glassy silicon boron oxynitride (B/(Si+B) = 0.44, N/(N+O) = 0.22)
functional: r2SCAN+rVV10
remark: a learned potential made the glass
volumetric mass density: 2.137 g/cc
modulus of elasticity in tension: 64.8 GPa
avg. CN of cations: 3.52
avg. bond length: 1.556 Å
formation energy per atom (E_form): -2.32 eV/atom

glassy Mg0.5Al0.31Si0.19O1.345
functional: r2SCAN
remark: a learned potential made the glass
formation energy per atom (ΔEf): -2.976 eV/atom

glassy Ge0.5Si0.5O2
functional: r2SCAN+rVV10
remark: a learned potential made the glass
volumetric mass density: 2.931 g/cc
modulus of elasticity in tension: 55.8 GPa
avg. CN of cations: 4.02
avg. bond length: 1.685 Å
formation energy per atom (E_form): -2.34 eV/atom

glassy As0.05Sb0.35Te0.12Se0.48
functional: r2SCAN with HSE06's shift
remark: a learned potential made the glass
RI at 1550 nm: 3.605

glassy Nb0.6Bi0.4O2.1
functional: r2SCAN+rVV10
remark: a learned potential made the glass
volumetric mass density: 6.208 g/cc
modulus of elasticity in tension: 62.6 GPa
avg. CN of cations: 5.65
avg. bond length: 2.111 Å
formation energy per atom (E_form): -2.39 eV/atom

glassy Ge0.21Si0.4Te0.39
functional: r2SCAN+rVV10
remark: a learned potential made the glass
volumetric mass density: 4.404 g/cc
modulus of elasticity in tension: 39.6 GPa
average coordination number: 3.22
avg. bond length: 2.504 Å
formation energy per atom (E_form): 0.0972 eV/atom

melt-quenched amorphous Zr0.53Nb0.14Si0.25B0.08
functional: r2SCAN
remark: a learned potential made the glass
volumetric mass density: 6.093 g/cc
average coordination number: 11.6
avg. bond length: 2.988 Å
formation energy per atom (E_form): -0.397 eV/atom

glassy hafnium lutetium oxynitride (Lu/(Hf+Lu) = 0.35, N/(N+O) = 0.5)
functional: r2SCAN
remark: a learned potential made the glass
DC dielectric constant: 22.3